First-principles data

P substituting for Sc at the Σ11 (113)[1-10] symmetric tilt grain boundary in L12 Al3Sc (0.9 solute atoms per nm²) was studied in DFT (PBEsol) (remark: not checked against measurements), where its energy of segregation from the same kind of site in bulk Al$_{3}$Sc to the most stable site (negative if bound) equals -1.35 eV.